* bare Ta(110) substrate, ordered monolayer of the phosphonic acid C18H39O3P (R-PO(OH)2 → RPO3* + H2, R = octadecyl), 3.72 molecules per nm², 2 per cell: optB88-vdW on rev-vdW-DF2 geometries (remark: this kind of calculation missed its lab check; such changes were mostly too negative; noisy by about 0.05 eV) change in work function on coating -2.62 eV
* amorphous GaZnO_x (Ga/Zn = 2/1), Ga atom (neighbours O at 1.83, 1.83, 1.83 and 1.89 Å; nearest metal Zn at 2.73 Å; 3.57 Å from the defect) at interstitial H (charge +1; as a hydroxyl; nearest metals Ga at 2.2 Å, Ga at 2.4 Å, Ga at 2.6 Å, Ga at 3.1 Å and Zn at 3.3 Å): HSE06 ΔSCF on r2SCAN geometries (remark: not checked against measurements; a learned potential made the glass; without the cell's charged background, about 0.2 eV higher per unit of positive charge) core-level Ga 2p binding-energy shift (relative to its element's mean in the defect-free film) -0.14 eV
* oxygen vacancy with an added nitrogen atom near the interface of monoclinic HfO2(001) deposited on amorphous SiO2, 0.6 Å into the amorphous SiO2 from interface 1: TASK (remark: one site in one model; a metastable level in HSE06; the defect moves or rebonds away from this site; includes a wider rearrangement of the stack; the same calculation in HSE06 missed its lab check) transition level above valence band of monoclinic HfO2 (+1/0) 2.36 eV
* hexagonal lanthanum oxide, vanadium atom occupying a lanthanum lattice site, charge +1, spin 1/2, about Cs symmetry, nucleus: V with 4 O at 1.77 to 1.86 Å, part of the defect and with the most spin: DD-PBE0 on HSE06 geometries (remark: transition-metal guests' couplings missed their lab check; the orbital term is left out, and may be large) axial ⁵¹V hyperfine coupling b (A∥ = a + 2b) -106 MHz
* 1L MoS2 covered by amorphous SiO2, O atom (bonded to 3 Si at 1.76 to 1.78 Å; 5.0 Å from the defect's centre; 5.9 Å into the amorphous SiO2 from the interface) at an O vacancy (charge +2; 2.7 Å into the amorphous SiO2 from the interface) in a stack: PBEsol ΔSCF on HSE06+D3(BJ) geometries (remark: atoms' shifts narrowly missed their lab check; one small model of the interface; atoms move off their sites; not converged with the cell's size) core-level O 1s binding-energy shift (relative to the same atom without the defect) 3.28 eV, initial-state part of the O 1s shift (relative to the same atom without the defect) 3.65 eV, final-state (screening) part of the O 1s shift (relative to the same atom without the defect) -0.37 eV
* HfZrO4 (HZO) (No. 7), aluminum-strontium pair (Al_Hf–Sr_Hf), polar orthorhombic phase, Hf and Zr in alternate (001) planes, charge -3, atom: Sr with 8 O at 2.34 to 3.06 Å, part of the defect: HSE06 ΔSCF on r2SCAN geometries (remark: such values missed their lab check, which had only other elements) core-level Sr 3d binding-energy shift (relative to Sr on Hf's site at charge -2) 0.21 eV
* amorphous GaZnO_x (Ga/Zn = 1/5), Zn atom (bonded to 5 O; 3.41 Å from the defect) at an O vacancy holding two H (charge +2; as one H on metal and a hydroxyl; the missing O was bonded to 1 Ga and 3 Zn; nearest metals Ga at 1.7 Å, Zn at 2.1 Å, Zn at 2.1 Å, Zn at 2.3 Å and Zn at 3.4 Å): r2SCAN meta-GGA (remark: such values missed their lab check; a learned potential made the glass) quadrupole coupling C_Q of ⁶⁷Zn -11.9 MHz, field-gradient asymmetry η 0.77
* AlN(10-10), with one OH on each top Al and one H on each top N, band of the Al-O stretch of OH bonded to Al and Hf (one mode per cell) at the reacting site after the step O-H* + HfCl4 → O-HfCl3* + HCl, 0.9 nm² cell: DFT (PBEsol) (remark: the product may have lower forms) mean length of the stretching bonds 1.781 Å
* SiMe3(NMe2) adsorbed on bare Si(111), with adatoms and rest atoms (2×2), coverage 0.65 per nm², intact: r2SCAN+rVV10 net Bader charge on the adsorbate -0.01 e, vacuum level shift on adsorption -1.46 eV
* a-InGaZnO (In:Ga:Zn = 1:1:4), O atom (neighbours Ga at 1.82 Å (which has 4 O), Zn at 1.88 Å (4 O), Zn at 1.96 Å (4 O)), defect-free, quenched sample 6, 1 eV broadening, energy scale calibrated to ZnO's measured peak: r2SCAN with half a core hole (remark: not checked against measurements; a learned potential made the glass) peak cross-section of the O K-edge absorption (1st of 2 peaks) 0.63 Mb, peak cross-section of the O K-edge absorption (2nd of 2 peaks) 1.36 Mb
* surface reaction Mo(CO)6* → Mo(CO)5* + CO* over Si-terminated tetragonal MoSi2(112) pre-covered by 4.8 adsorbed CH3 per square nanometre, 1.65 nm² cell: rev-vdW-DF2 (remark: this method missed its lab check on clean surfaces' barriers; the surface itself rearranges; the layer rearranges into a higher form than its reference, and a lower one may exist) activation barrier from the adsorbed reactant 2.82 eV, energy of the transition state relative to the gas-phase reactant 2.50 eV
* cyclo[CCH2CH2CHCHCH2CH2CH] adsorbed on the (111) face of Ir carrying an N precoverage of 3.7 per nm², 1.61 nm² cell: r2SCAN+rVV10//rev-vdW-DF2 (remark: the same calculation in rev-vdW-DF2 missed its lab check on clean surfaces) formation energy (against CH4(g) and H2(g)) 7.16 eV
* polar o-phase (Pca21) HfO2 (011) film with 8 layers of metal ions and vacuum on both sides, polar axis c, 1×2 cell, with 1 × (F⁻ added on the positive face and O replaced by F on the negative face) per 74 Å² cell: r2SCAN+rVV10 (remark: not checked against measurements; includes the effect of the field from its faces' net charge; the bare film is only metastable) energy change from the bare film (per pair of charges put on the faces, taking up HF and giving off H2O, negative if favorable) -4.690 eV
* β-Si3N4(0001) with 6.0 NH2 and 6.0 NH per nm², band of the Si-N stretch of NH2 bonded to Si (mixed with the motion of the slab's own bonds; the lower in wavenumber of 2 such; one mode per cell) at the reacting site after the step Ru(chd)(CO)3 → Ru(chd)(CO)2* + CO (chd = 1,3-cyclohexadiene), 1.5 nm² cell: DFT (PBEsol) (remark: such values missed their lab check in r2SCAN+rVV10; the product may have lower forms) harmonic wavenumber 785 cm-1
* wurtzite gallium nitride, lithium-zinc pair (Li_Ga–Zn_Ga), net spin 1 μB at charge -2 and 0 μB at charge -3: HSE06 hybrid DFT (remark: the pair isn't bound at some charges; such values missed their lab check) relaxation energy (charge -2, from the geometry of charge -3) 0.62 eV, Huang Rhys factor (charge -2, from the geometry of charge -3) 15, effective phonon energy (charge -2, along the -2/-3 configuration coordinate) 36 meV, relaxation energy (charge -3, from the geometry of charge -2) 0.73 eV, Huang Rhys factor (charge -3, from the geometry of charge -2) 16, effective phonon energy (charge -3, along the -2/-3 configuration coordinate) 42 meV
* protolysis reaction RhF6(g) + HN(CH3)2(g) → Rh(N(CH3)2)F5(g) + HF(g): PBE0-D3(BJ)//ωB97X-D3(BJ) (remark: the same calculation in ωB97M-V missed its lab check on transition metals' reaction enthalpies; spin-contaminated) reaction enthalpy at 298 K -270.1 kJ/mol
* a-InGaZnO (In:Ga:Zn = 5:1:6), O atom (neighbours Zn at 1.87 Å (which has 4 O), In at 2.04 Å (5 O), In at 2.16 Å (6 O); 2.88 Å from the defect) at an O vacancy holding one H (charge -1; as H on metal; the missing O was bonded to 3 In and 1 Ga; nearest metals In at 2.2 Å, In at 2.6 Å, Ga at 2.7 Å, In at 2.8 Å and In at 3.3 Å): LAK ΔSCF on r2SCAN geometries (remark: not checked against measurements; a learned potential made the glass; it may ionize in a larger cell; metals trap two of the electrons, and in HSE06 such forms are almost never as stable as charge +1; without the cell's charged background, about 0.2 eV higher per unit of positive charge) core-level O 1s binding-energy shift (relative to its element's mean in the defect-free film) -1.13 eV
* Al0.75Sc0.25N (wurtzite), Zn content 8.33% and Zr content 8.33% of cation sites, stress-free, one quasi-random Al28Sc12Zr4Zn4N48 cell, uniform polarization reversal through the layered hexagonal structure: r2SCAN+rVV10 (remark: not checked against measurements) switching barrier 80.8 meV per formula unit, energy of the reversed state relative to the start, with the dopants left in place 5.2 meV per formula unit, spontaneous polarization (half the charge switched along c) 107.9 μC/cm²
* 4H-SiC(000-1), with one H on each top C atom, after replacing 12.2 H per nm² by Br, 0.98 nm² cell: HSE06//r2SCAN+rVV10 (remark: a rebuilt layer, which a real surface needn't reach; on the hexagonally stacked one of this polytype's two terraces; r2SCAN+rVV10 missed its lab check on level shifts) shift of the vacuum level from the unmodified surface (against the potential deep in the slab) 2.37 eV
* low quartz (silica), tin-vacancy pair (Sn_Si–V_Si), net spin 0 μB at charge 0 and 1 μB at charge -1: DD-r2SCAN (remark: the same atoms are lower as another defect) mass-weighted displacement ΔQ between the charge states (0/-1) 7.33 amu^½ Å, largest displacement of an atom between the charge states (0/-1) 1.14 Å
* MgO (Fm-3m), Ga on Mg's site next to Li on Mg's site, charge -1, spin 1/2, about C2v symmetry, nucleus: Mg with 6 O at 2.02 to 2.11 Å, 4.36 Å from the atom with the most spin, mean of 2 alike: DD-PBE0 on HSE06 geometries (remark: this charge is never the stable one) quadrupole coupling eQVzz/h of ²⁵Mg -5.25 MHz, net spin on the atom (in its Voronoi cell) 0.009 electrons
* diamond-cubic germanium, substitutional copper impurity (Cu_Ge), at the measured lattice, charge -1, spin 1, about C3v symmetry, nucleus: Cu with 4 Ge at 2.31 to 2.35 Å, part of the defect and with the most spin: PBEsol on HSE06 geometries (remark: the ground state is unsure; probably depends on the cell's size; sensitive to the k-mesh) net spin on the atom (in its Voronoi cell) 0.215 electrons
* Sr adatom on a free-standing 1H-MoSe2 monolayer containing a single top-layer Se vacancy, where it lands from above, in a periodic sheet of 80 atoms: r2SCAN+rVV10 highest filled level relative to the vacuum (on the atom's side) -4.51 eV, lowest empty level relative to the vacuum (on the atom's side) -3.62 eV
* Al2O3/GaN(0001) stack, Ga atom (bonded to 4 N at 1.85 to 1.98 Å; 3.1 Å from the defect's centre; 4.2 Å into the GaN from the interface at the N face (000-1) of GaN) at a Ga vacancy (charge -2; spin moment 1 μB; 4.2 Å into the GaN from the interface at the N face (000-1) of GaN) in a stack: PBEsol ΔSCF on HSE06 geometries (remark: atoms' shifts narrowly missed their lab check; one small model of the interface; the glass has partly ordered) initial-state part of the Ga 2p shift (relative to the mean line inside the GaN without the defect) -0.95 eV, final-state (screening) part of the Ga 2p shift (relative to the mean line inside the GaN without the defect) -0.08 eV